DFT results

crystal & symmetry & case & functional & result \\
\hline
ordered Mg$_{0.75}$Zn$_{0.25}$O & P4/nmm & -2.25% biaxial (001) strain at constant perpendicular cell length & DFT-r2SCAN & energy relative to the unstrained structure 13.77 meV per atom; mean in-plane stress (negative in compression) -10.79 GPa \\
Co2 La1 Si1 Sn1 & I4mm & - & PET-OMat-S (machine-learned potential) & G$_{Hill}$ 48.51 GPa; Hill Young's modulus E$_H$ 124.5 GPa; C11 163.1 GPa; C12 55.28 GPa; C13 79.49 GPa; C33 112.6 GPa \\
AsSCl & P21/m & - & HSE06+D3 & avg. NN distance at the Cl site (3 neighbors) 2.812 angstrom \\
BaMg3La2 & P4/mmm & - & HISS & mean density of states in a window of roughly ±0.2 eV centred on E$_F$ 0.840 states/eV per atom \\